Computed values

trigonal V4Au2CN (P-3m1, trigonal), B_C defect, 1 in 4 | PBEsol+DMFT | maximum dynamically screened moment of a d shell in the paramagnetic state: 0.214 μB | maximum short-time (τ = 0) d-shell moment: 1.858 μB
monoclinic MgHfTi2O7 (C2, monoclinic), Cl_O defect (site 1 of 4), 1 in 21 | PBEsol+DMFT | maximum dynamically screened moment of a d shell in the paramagnetic state: 0.926 μB | maximum short-time (τ = 0) d-shell moment: 1.392 μB
tetragonal NiPtSi4 (P4/mmm, tetragonal) | PBEsol+DMFT | maximum dynamically screened moment of a d shell in the paramagnetic state: 0.010 μB | maximum short-time (τ = 0) d-shell moment: 0.981 μB | quasiparticle mass enhancement factor m*/mb: 1.032
monoclinic BaV2O6 (C2/m, monoclinic) | PBEsol+DMFT | maximum dynamically screened moment of a d shell in the paramagnetic state: 0.000 μB | maximum short-time (τ = 0) d-shell moment: 1.467 μB
monoclinic Co4B3 (C2/c, monoclinic) | PBEsol+DMFT | maximum dynamically screened moment of a d shell in the paramagnetic state: 0.301 μB | maximum short-time (τ = 0) d-shell moment: 1.464 μB
Nb2Mo3WCr2N4 (I4mm) | PBEsol+DMFT | maximum dynamically screened moment of a d shell in the paramagnetic state: 1.876 μB | maximum short-time (τ = 0) d-shell moment: 2.534 μB
monoclinic Mn4PAs3 (Pm, monoclinic), Ti_Mn defect (site 2 of 4), 1 in 16 | PBEsol+DMFT | maximum dynamically screened moment of a d shell in the paramagnetic state: 1.832 μB | maximum short-time (τ = 0) d-shell moment: 2.515 μB
orthorhombic NbPd3Au5 (Imm2, orthorhombic) | PBEsol+DMFT | maximum dynamically screened moment of a d shell in the paramagnetic state: 0.451 μB | maximum short-time (τ = 0) d-shell moment: 1.819 μB | quasiparticle mass enhancement factor m*/mb: 1.165